DFT results

compound	space group	system	theory	result
InSc2O	No. 194	temperature: 300, grain: 20	r2SCAN	fractional four-phonon contribution to the inverse lifetime of heat-carrying phonons at 300 K from Boltzmann transport theory at the r2SCAN level 9.7 %; κ-weighted median phonon MFP (r2SCAN, BTE, 300 K) 21.3 nm
AgY2Te	No. 166	temperature: 300	r2SCAN	fractional four-phonon contribution to the inverse lifetime of heat-carrying phonons at 300 K from Boltzmann transport theory at the r2SCAN level 7.0 %; κ-weighted median phonon MFP (r2SCAN, BTE, 300 K) 7.7 nm; κ_L(isotopically pure)/κ_L(natural) − 1 (r2SCAN, 300 K) 0.35 %
VMg2O3	No. 139	temperature: 300	r2SCAN	fractional four-phonon contribution to the inverse lifetime of heat-carrying phonons at 300 K from Boltzmann transport theory at the r2SCAN level 7.9 %; κ-weighted median phonon MFP (r2SCAN, BTE, 300 K) 32.5 nm
Y2SiTe	No. 141	temperature: 300, grain: 20	r2SCAN+rVV10	fractional four-phonon contribution to the inverse lifetime of heat-carrying phonons at 300 K from Boltzmann transport theory at the r2SCAN level 9.7 %; κ-weighted median phonon MFP (r2SCAN, BTE, 300 K) 44.0 nm
SrLaZnRuO6	P21	temperature: 300	r2SCAN	fractional four-phonon contribution to the inverse lifetime of heat-carrying phonons at 300 K from Boltzmann transport theory at the r2SCAN level 6.3 %; κ-weighted median phonon MFP (r2SCAN, BTE, 300 K) 34.9 nm
SiTe	No. 164	temperature: 300	r2SCAN+rVV10	fractional four-phonon contribution to the inverse lifetime of heat-carrying phonons at 300 K from Boltzmann transport theory at the r2SCAN level 7.0 %; κ-weighted median phonon MFP (r2SCAN, BTE, 300 K) 40.1 nm
InCu2S3	No. 9	temperature: 300	r2SCAN+rVV10	fractional four-phonon contribution to the inverse lifetime of heat-carrying phonons at 300 K from Boltzmann transport theory at the r2SCAN level 20.4 %; κ-weighted median phonon MFP (r2SCAN, BTE, 300 K) 187.5 nm
InBiTe	No. 164	temperature: 300	r2SCAN+rVV10	fractional four-phonon contribution to the inverse lifetime of heat-carrying phonons at 300 K from Boltzmann transport theory at the r2SCAN level 25.7 %; κ-weighted median phonon MFP (r2SCAN, BTE, 300 K) 37.4 nm
GaGd3O6	No. 148	temperature: 300	r2SCAN	fractional four-phonon contribution to the inverse lifetime of heat-carrying phonons at 300 K from Boltzmann transport theory at the r2SCAN level 4.0 %; κ-weighted median phonon MFP (r2SCAN, BTE, 300 K) 75.8 nm
Sc2HfN3	Immm	temperature: 300	r2SCAN	fractional four-phonon contribution to the inverse lifetime of heat-carrying phonons at 300 K from Boltzmann transport theory at the r2SCAN level 4.0 %; κ-weighted median phonon MFP (r2SCAN, BTE, 300 K) 123.6 nm
InBiTe2	No. 166	temperature: 300	r2SCAN	fractional four-phonon contribution to the inverse lifetime of heat-carrying phonons at 300 K from Boltzmann transport theory at the r2SCAN level 18.7 %; κ-weighted median phonon MFP (r2SCAN, BTE, 300 K) 5.8 nm
Ge2Te3	No. 166	temperature: 300	r2SCAN+rVV10	fractional four-phonon contribution to the inverse lifetime of heat-carrying phonons at 300 K from Boltzmann transport theory at the r2SCAN level 7.8 %; κ-weighted median phonon MFP (r2SCAN, BTE, 300 K) 11.0 nm
YWN2	P-1	temperature: 300, grain: 20	r2SCAN	fractional four-phonon contribution to the inverse lifetime of heat-carrying phonons at 300 K from Boltzmann transport theory at the r2SCAN level 3.9 %; κ-weighted median phonon MFP (r2SCAN, BTE, 300 K) 40.9 nm
AuY4Te3	No. 221	temperature: 300	r2SCAN+rVV10	fractional four-phonon contribution to the inverse lifetime of heat-carrying phonons at 300 K from Boltzmann transport theory at the r2SCAN level 20.9 %; κ-weighted median phonon MFP (r2SCAN, BTE, 300 K) 15.2 nm
NiAsO3	No. 162	temperature: 300	r2SCAN	fractional four-phonon contribution to the inverse lifetime of heat-carrying phonons at 300 K from Boltzmann transport theory at the r2SCAN level 3.0 %; κ-weighted median phonon MFP (r2SCAN, BTE, 300 K) 87.1 nm
AgGdTe2	No. 113	temperature: 300, grain: 20	r2SCAN	fractional four-phonon contribution to the inverse lifetime of heat-carrying phonons at 300 K from Boltzmann transport theory at the r2SCAN level 12.5 %; κ-weighted median phonon MFP (r2SCAN, BTE, 300 K) 24.7 nm
CoSb3 skutterudite	-	-	r2SCAN	fractional four-phonon contribution to the inverse lifetime of heat-carrying phonons at 300 K from Boltzmann transport theory at the r2SCAN level 3.7 %
VHfO4	No. 13	temperature: 300	r2SCAN	fractional four-phonon contribution to the inverse lifetime of heat-carrying phonons at 300 K from Boltzmann transport theory at the r2SCAN level 3.2 %; κ-weighted median phonon MFP (r2SCAN, BTE, 300 K) 44.3 nm